DD-PBE0 predicts that O_i defect in amorphous In-Ga-Zn oxide, cation ratio In:Ga:Zn = 2:1:1 (where the defect of charge 0 is a peroxide species, first O coordinated to Ga at 2.05 Å and In at 2.49 and 2.60 Å, second to In at 2.15 and 2.21 Å) (remark: a learned potential made the glass; not checked against measurements, and a related check on crystals missed; a single hole may be bound too weakly; one site in one model; includes a lasting rearrangement of the glass; a lower form of another sort isn't counted) has a transition level below conduction band (0/-1) of 0.35 eV and a transition level above valence band (0/-1) of 2.80 eV.
HISS gives interstitial H in amorphous In-Si oxide (In:Si = 14:1) (152-atom sample no. 1) (remark: a learned potential made the glass; not checked against measurements) a transition level below conduction band (+1/-1, between each charge's most stable site, counting only the hydride at -1) of -0.79 eV and a transition level below conduction band (+1/-1, between each charge's most stable site) of -0.79 eV.
hybrid DFT (HSE06) gives N-doped amorphous In-Zn-O (one N_O, In:Zn = 5:1) (at the oxygen site whose three bonds to indium measured 2.04, 2.07 and 2.11 Å before defect formation) (remark: a learned potential made the glass; not checked against measurements, and a related check on crystals missed; a single hole may be bound too weakly; one site in one model; includes a lasting rearrangement of the glass) a transition level below conduction band (0/-1) of -0.10 eV and a transition level above valence band (0/-1) of 1.95 eV.
DFT (r2SCAN) gives self-trapped holes (a peroxide at charge +2) in amorphous In-Ga oxide (In:Ga = 1:5) (averaged over sites at the valence band maximum) (remark: a learned potential made the glass; not checked against measurements, and a related check on crystals missed) a transition level below conduction band (+2/0) of 1.89 eV and a transition level above valence band (+2/0) of 0.10 eV.
HSE06 (relaxed in HSE06) gives vacant O site in amorphous In–Ga–Zn oxide (In:Ga:Zn = 1:3:2) (site mean) (remark: a learned potential made the glass; not checked against measurements; the RPA puts such levels lower in energy) a transition level below conduction band (+2/0) of 0.30 eV, a transition level below conduction band (+2/0, after any downhill hop at each charge) of 0.15 eV and a transition level below conduction band (+2/0, with both charges kept at one site) of 0.42 eV.
hybrid DFT (HSE06) gives interstitial H in amorphous In-W oxide (In:W = 14:1) (156-atom sample no. 5) (remark: a learned potential made the glass; not checked against measurements; the RPA puts such levels lower in energy) a transition level below conduction band (+1/-1, between each charge's most stable site, counting only the hydride at -1) of -1.28 eV and a transition level below conduction band (+1/-1, between each charge's most stable site) of -0.85 eV.
hybrid DFT (HSE06) predicts that interstitial Mo in BN (F-43m) (remark: a lower state may be missing; not converged with the cell's size; less sure for a partly filled d or f shell; the host's gap may be too narrow; this method missed its lab check) has a transition level below conduction band (0/-2) of 0.35 eV.
hybrid DFT (HSE06) predicts that Ta on Ge's site in alpha-quartz GeO2 (P3121) (remark: spin-orbit coupling matters here, and is left out; less sure for a partly filled d or f shell; the host's gap may be too narrow; this method missed its lab check) has a transition level below conduction band (+1/-1) of 0.67 eV.
DFT (r2SCAN) predicts that H_i in a-In-W-O (In:W = 5:1) (165-atom supercell, sample 2) (remark: a learned potential made the glass; not checked against measurements; the RPA puts such levels lower in energy) has a transition level below conduction band (+1/-1, between each charge's most stable site, counting only the hydride at -1) of -0.90 eV and a transition level below conduction band (+1/-1, between each charge's most stable site) of -0.52 eV.
HSE06 (relaxed in HSE06) predicts that interstitial oxygen in low-density amorphous InGaZnO₄ (5.53 g/cm³) (at a site where it rests at charge 0 as a peroxide ion, with O bonded to Zn at 1.89 Å, In at 2.10 Å, and O bonded to Ga at 1.88 Å, Zn at 2.13 Å) (remark: a learned potential made the glass; not checked against measurements, and a related check on crystals missed; one site in one model) has a transition level below conduction band (0/-1) of 1.01 eV, a transition level above valence band (0/-2) of 1.38 eV and a transition level above valence band (0/-1) of 1.47 eV.
DFT (r2SCAN) gives V_O in amorphous In-Zn-O (In:Zn = 1:3 at. ratio) (153-atom supercell, sample 1) (remark: a learned potential made the glass; not checked against measurements; the RPA puts such levels lower in energy) a transition level below conduction band (+2/0, between each charge's most stable site) of -0.70 eV.